Calculated properties

Q: What does DFT-PBEsol give for the (101) facet of FeLaSi (space group P4/nmm) (10.5 Å thin film) (remark: doubtful)?
A: The near-Fermi-level density of states (DOS, window half-width ≈ 0.2 eV) is 0.958 states/eV per atom.

Task: estimate the DFT-PBEsol result for a (10-10) film of NiAs (about 9 Å thick, with Bi for the outermost As).
Answer: near-Fermi-level density of states (DOS, window half-width ≈ 0.2 eV) 0.732 states/eV per atom